First-principles data

Calculations on Co6FeMn [P4/mmm, tetragonal] (biaxially strained by -1.2% in the (100) plane) with GGA-PBEsol yield a lattice parameter c of 6.842 Å, a density ρ of 9.513 g/cc, a nearest-neighbor distance averaged over all atoms of 2.407 Å, a minimum first-shell coordination distance d_min of Fe of 2.434 Å, a maximum first-shell Fe–neighbour separation r_max of 2.454 Å and a strain along the (100) plane normal of 0.027 %.

Calculations on Ge3Si3N8 [R3, rhombohedral] (biaxially strained by +2.4% in the (10-10) plane) with GGA-PBE yield a lattice parameter c of 5.934 Å, a density ρ of 4.468 g/cc, a nearest-neighbor distance averaged over all atoms of 1.789 Å, a minimum first-shell coordination distance d_min of Ge of 1.829 Å, a maximum first-shell Ge–neighbour separation r_max of 1.906 Å and a strain along the (10-10) plane normal of -1.526 %.

With r2SCAN meta-GGA, we obtain for TiHfSr2O6 [P4/mmm, tetragonal] (under uniaxial strain of -1% in the [100] direction) a lattice parameter c of 4.038 Å, a density ρ of 6.431 g/cc, a nearest-neighbor distance averaged over all atoms of 2.137 Å, a minimum first-shell coordination distance d_min of O of 1.943 Å, a maximum first-shell O–neighbour separation r_max of 2.046 Å and a mean lateral strain ε_lat of 0.255 %.

Calculations on TaBiC2 [R3m, rhombohedral] with PBE+D3(BJ) (remark: doubtful) yield a lattice parameter c of 21.41 Å.

Calculations on 1T-platinum ditelluride (biaxially strained by -0.5% in the (10-10) plane) with GGA-PBE yield a lattice parameter c of 5.356 Å, a density ρ of 9.674 g/cc, a nearest-neighbor distance averaged over all atoms of 2.721 Å, a minimum first-shell coordination distance d_min of Pt of 2.721 Å, a maximum first-shell Pt–neighbour separation r_max of 2.726 Å and a strain along the (10-10) plane normal of 0.291 %. When unstrained PtTe2 (CdI2 type, P-3m1) is measured, a = 4.01, c = 5.201 Å. When unstrained PtTe2 (moncheite, P-3m1) is measured, the density is 10.16 g/cm³.

Calculations on copper indium oxide (CuInO2) [P4mm, tetragonal] (pressurized to 12 GPa) with GGA-PBEsol (remark: doubtful) yield a lattice parameter c of 2.897 Å and a volume strain ε_V of -9.973 %.

Calculations on InAu2 [P6_3/mmc, hexagonal] (pressurized to 2.5 GPa) with GGA-PBE (remark: doubtful) yield a lattice parameter c of 5.773 Å.

Calculations on AlCoAg [R3m, rhombohedral] with GGA-PBE (remark: doubtful) yield a lattice parameter c of 18.97 Å.